First-principles data

According to r2SCAN+rVV10, YAgNa2Br6 (space group #146) has an EFG tensor eigenvalue Vzz for Ag of 0.78 ×10²¹ V/m², an EFG asymmetry parameter η at the Ag site of 0.00, an EFG tensor eigenvalue Vzz for Y of -0.168 ×10²¹ V/m² and an EFG asymmetry parameter η at the Y site of 0.00.
According to r2SCAN+rVV10, CuLa4Te3 (space group #13) has an EFG tensor eigenvalue Vzz for Cu of 4.33 ×10²¹ V/m², an EFG asymmetry parameter η at the Cu site of 0.09, a Cu quadrupolar coupling magnitude of 23.0 MHz and a frequency of the uppermost Cu NQR line of 11.5 MHz.
According to hybrid DFT (HSE06), Mn2Fe3NbP6O24 (space group #146) has a calculated minimum vertical gap between the valence and conduction bands of 3.42 eV.
According to DFT (r2SCAN), Zn2Rh3V (space group #65) has a volume per atom of 13 Å^3/atom.